Calculated properties

DFT-r2SCAN run on RhCu2Au (space group P4/mmm) finished: unscreened Drude ħω_p = 4.89 eV, minimum unscreened ħω_p over polarizations = 4.18 eV, negative of the ratio of the real to the imaginary part of the permittivity at 633 nm = 0.51, absorptance averaged over the solar spectrum in the opaque limit = 30 %, luminous transmittance T_lum for a 10 nm thin film = 21 %, width of the energy range where the principal components of Re ε differ in sign = 0.00 eV
DFT-r2SCAN run on ScMgGaAl (space group Pmmm) finished: ε_1 at 633 nm = 2.5, Im(ε) at 633 nm = 30
r2SCAN+rVV10 run on CsAgCu2Br4 (space group I222) finished: EFG V_zz (Cs) = 4.15 ×10²¹ V/m², η of the EFG at Cs = 0.17, magnitude of the Cs quadrupole coupling constant = 0.344 MHz, highest NQR transition frequency for Cs = 0.074 MHz, EFG V_zz (Ag) = -1.78 ×10²¹ V/m², η of the EFG at Ag = 0.36
DFT-r2SCAN run on La2CoCuZn (space group P21/m) finished: ε_1 at 633 nm = -5.1, Im(ε) at 633 nm = 23
r2SCAN+rVV10 run on calcium bromide chloride (space group P3m1) finished: DOS effective mass m_d* of the conduction band = 2.4 m_0, 300 K effective density of conduction-band states N_C = 9.5e+19 cm⁻³, splitting between the lowest and second-lowest conduction bands = 1.58 eV, m_h* = 1.6 m_0, hole density-of-states effective mass = 2.1 m_0, 300 K effective density of valence-band states N_V = 7.4e+19 cm⁻³
r2SCAN + spin-orbit coupling run on half-Heusler LaPdBi finished: energy separation between the VBM and the split-off band = 0.87 eV, energy separation of the spin-split valence bands = 0.00 meV, spin splitting Δ_CB = 34 meV
r2SCAN+rVV10 shifted to the HSE06 gap run on C3H18N3Na3O9S3 (space group R-3) finished: zero-frequency electronic refractive index = 1.68, electronic part of the relative permittivity (ε_el) = 2.81, optical constant n at 589 nm = 1.72, zero-frequency electronic birefringence Δn(0) = 0.184, optical birefringence at 589 nm = 0.223, Abbe number V_d = 20
DFT-r2SCAN run on YRh2Bi2 (space group Pmmn) finished: average interband contribution to Im(ε) in the 800–2500 nm range = 29
DFT-r2SCAN run on Sc5SbAs4 (space group I4/m) finished: absorption cross section per unit volume of a small sphere in water from 400 to 700 nm = 12 μm²/μm³, absorption cross section per unit volume of a small sphere in water from 700 to 1350 nm = 4.0 μm²/μm³
DFT-r2SCAN run on Sr2(Cl2)(SeO4)2 (space group C2/m) finished: effective mass of electrons = 4.10 m_0
DFT-r2SCAN run on BaCo2Ga6Al3 (space group P6/mmm) finished: ħω_p = 3.25 eV, Fermi-surface rms average of v_F = 7.49 ×10⁵ m/s, product of electrical resistivity ρ and carrier mean free path λ = 35.6 ×10⁻¹⁶ Ω m², lowest plasma frequency ω_p = 2.83 eV, Drude plasma energy (maximum over directions) = 3.95 eV, ρλ product along the best axis = 24.2 ×10⁻¹⁶ Ω m²
r2SCAN+rVV10 shifted to the HSE06 gap run on KTlPbSe2 (space group C2/m) finished: real part of the refractive index at 589 nm with the electric field 20° off the a axis = 2.94, refractive index n for 589 nm light polarised at 49° to the c axis = 3.40, refractive index along the b axis at 589 nm = 4.30
DFT-r2SCAN run on Cu2ZrSn2S5 (space group C2/m) finished: 3p orbital population per S atom (occupied states) = 4.7, DOS-weighted average of E − E_VBM over occupied S 3p states = -3.90 eV
DFT-r2SCAN run on ErCu4Al8 (space group I4/mmm) finished: (ρλ)_max (worst transport axis) = 18.0 ×10⁻¹⁶ Ω m²
DFT-r2SCAN run on ZnRuTaO6 (space group P4_2nm) finished: DOS effective mass m_d* of the conduction band = 1.8 m_0, 300 K effective density of conduction-band states N_C = 6e+19 cm⁻³, energy offset of the next same-spin conduction band = 0.37 eV, m_h* = 2.4 m_0, hole density-of-states effective mass = 7.3 m_0, 300 K effective density of valence-band states N_V = 4.9e+20 cm⁻³
DFT-r2SCAN run on Ba4RhO6 (space group I4/mmm) finished: EFG V_zz (Rh) = -7.49 ×10²¹ V/m², η of the EFG at Rh = 0.00
DFT-r2SCAN run on Ti2GeSi3 (space group C2221) finished: EFG V_zz (Ge) = -9.05 ×10²¹ V/m², η of the EFG at Ge = 0.23, magnitude of the Ge quadrupole coupling constant = 42.9 MHz, highest NQR transition frequency for Ge = 7.11 MHz
DFT-r2SCAN run on CrPd4Pt3 (space group Immm) finished: density of states at the Fermi level with spin-orbit coupling = 1.30 per eV per atom
r2SCAN+rVV10 run on NH4Eu(SO4)2 (space group P21/c) finished: energy above the convex hull = 0.0 meV/atom, cohesive energy of the solid = 4.45 eV/atom, mass density = 3.66 g/cm3
r2SCAN+rVV10 run on C8H24Cl2N2Si4 (space group P21/c) finished: valence-band separation E_v1 − E_v2 = 0.00 eV
DFT-r2SCAN run on TiCoPdZn (space group P4mm) finished: site-projected magnetic moment of Ti = -0.19 Bohr magnetons, site-projected magnetic moment of Co = 1.37 Bohr magnetons, site-projected magnetic moment of Pd = 0.03 Bohr magnetons
r2SCAN+rVV10 run on LaAl3Br12 (space group P3_121) finished: bulk modulus = 10 GPa
DFT-r2SCAN run on Nb5Ru4Si4 (space group I4/m) finished: ħω_p = 3.35 eV, Fermi-surface rms average of v_F = 3.94 ×10⁵ m/s, product of electrical resistivity ρ and carrier mean free path λ = 18.3 ×10⁻¹⁶ Ω m², lowest plasma frequency ω_p = 3.17 eV, Drude plasma energy (maximum over directions) = 3.69 eV, ρλ product along the best axis = 14.6 ×10⁻¹⁶ Ω m²
DFT-r2SCAN run on Rh3PdIn4 (space group R-3m) finished: ε_1 at 633 nm = -2.2, Im(ε) at 633 nm = 12
DFT-r2SCAN run on Sr3VN3 (space group Cmcm) finished: formation energy from the elements = -1.10 eV/atom
DFT-r2SCAN run on ScAu2In (space group Fm-3m) finished: reflectivity (450 nm) = 47 %, reflectivity (550 nm) = 60 %, reflectivity (633 nm) = 65 %, reflectivity (650 nm) = 66 %
DFT-r2SCAN run on Y2ZrZn6 (space group P6/mmm) finished: 4d orbital population per Y atom (occupied states) = 2.7, Y 4d-band center vs. E_F (occupied states) = -1.99 eV, 4d orbital population per Zr atom (occupied states) = 3.6, Zr 4d-band center vs. E_F (occupied states) = -1.58 eV, 3d orbital population per Zn atom (occupied states) = 9.9, Zn 3d-band center vs. E_F (occupied states) = -7.25 eV
DFT-r2SCAN run on hurlbutite (CaBe2(PO4)2) finished: electron mass 20° off the [101] direction = 0.53 m_0, electron mass 23° off the [10−1] direction = 0.57 m_0, electron effective mass along b = 0.58 m_0
DFT-r2SCAN run on Y3InC3 (space group Pmma) finished: formation energy from the elements = -0.52 eV/atom
DFT-r2SCAN run on MgTaRhIr (space group I-4m2) finished: shear modulus μ = 100 GPa, Young's modulus of elasticity = 261 GPa, transverse contraction ratio = 0.30, mass density = 13.6 g/cm3, bulk modulus of elasticity = 222 GPa, universal anisotropy factor A_U = 0.43
r2SCAN + spin-orbit coupling run on SrCoO2Br (space group Cmcm) finished: Co orbital magnetic moment (spin quantization axis along a) = 0.094 Bohr magnetons, Co orbital magnetic moment (spin quantization axis along c) = 0.095 Bohr magnetons
DFT-r2SCAN run on Ba2AgZn6Al (space group C2/m) finished: shortest Zn–Zn bond length = 2.55 Å, distance between the nearest zinc and aluminum atoms = 2.57 Å, distance between the nearest silver and zinc atoms = 2.58 Å, distance between the nearest barium and zinc atoms = 3.45 Å